HSE06 gives V4CrCo (110) (space group P4/mmm) (8.2 Å film) an E_vac − E_F of 4.61 eV.
r2SCAN predicts that a neutral Ru-on-Ti antisite (site 3 of 3) in Ti3Ta2NbRu6 (space group P4mm) (24-atom cell, from the pure elements) has a formation enthalpy of 2.48 eV.
vdW-DF-cx gives substitutional Zn on the Pt site (site 1 of 2) in V5RhPt4 (space group P4/mmm) (25% Zn) a density of electronic states g(E) within roughly 0.4 eV on either side of the Fermi level of 0.864 states/eV per atom.
MACE-MPA-0+D3(BJ) (machine-learned potential) gives InAlTe3 (space group Cmc21) a B_0 of 24 GPa.